Calculated properties

Compound & Space group & Case & Theory & Result \\
\hline
YAgS₂ & P2/m & - & DFT-PBEsol & εs 14.7 \\
PbSi₃ & C2/m & - & r2SCAN+SOC & average DOS within approximately ±0.2 eV of the Fermi level 0.065 states/eV per atom \\
Cs₂Ta₂TeSSe₄ & P1 & on the lattice of Cs2V2TeSSe4 & r2SCAN-L & average DOS within approximately ±0.2 eV of the Fermi level 0.201 states/eV per atom \\
Ta₂WAl₉ & Fmmm & - & DFT-HSE06 & calculated VBM–CBM gap 0.00 eV \\